## SnBi2As2S7 in Cm
PBEsol results
remark: doubtful: the cell and its end members may not have kept one structure
ΔH_mix relative to SnBi₄S₇ (Cm) and SnAs₄S₇ (Cm): -7.787 meV/atom

## orthorhombic K₂RbI₃ in Immm, K-site Cs, 1 of 10 replaced
HSE06 results
calculated largest E_g near the Fermi energy: 4.832 eV
calculated gap between the highest occupied and lowest unoccupied levels: 4.832 eV

## tetragonal GaCu₃Y₂Ge₄ in P4̄m2, neutral Y-on-Ge antisite (site 2 of 3), 30-atom host supercell, chemical potentials taken from the elemental phases
rev-vdW-DF2 results
remark: doubtful: it includes the strain energy of another functional's geometry
formation enthalpy: 1.2 eV

## monoclinic Sn₄PbTe₅ in C2/m
PBEsol results
lattice parameter a: 7.737 Å
lattice constant b: 4.466 Å
c-axis length: 18.44 Å

## tetragonal GaPtSi in P4/nmm, neutral Si-on-Ga antisite, 24-atom host supercell, chemical potentials taken from the elemental phases
PET-MAD-S 1.6 (machine-learned potential) results
formation enthalpy: 0.3 eV

## trigonal TaZrSe₄ in P3̄m1, Se-site Bi (next to 3 Ta), 1 of 16 replaced
HSE06+D3(BJ) results
remark: doubtful
substitution energy E_sub: 1.9 eV

## 2H-niobium disulfide, S-site As, 1 of 16 replaced
SevenNet-l3i5 (machine-learned potential) results
remark: doubtful: it includes the strain energy of another functional's geometry
substitution energy E_sub: 1.8 eV

## α-lithium antimonide, neutral Li vacancy (11-fold site), biaxially strained by +2.4% in the (0001) plane, cell of 24 atoms
WC results
remark: doubtful
net spin magnetic moment per cell: 0.006 μ_B
maximum atom-resolved spin moment: 0.000 μ_B